Simulation summary

GGA-PBEsol gives Cs2K3NaH4F2 in No. 5 (remark: doubtful: the cell and its end members may not have kept one structure) an alloy formation enthalpy from the Immm parent compounds CsNa2H2F and CsK2H2F of 9.937 meV/atom.